Calculated properties

Within DFT (PBE), MnNNb (space group No. 109) is found to have a mean atomic volume of 11.7 Å³ per atom.
A slab model of the (0001) surface of CdO3Sn (about 15 Å thick (on the ordered crystal's own axes), with Zn for the outermost Cd) was studied in PBE+D3, where its electron affinity equals 5.20 eV.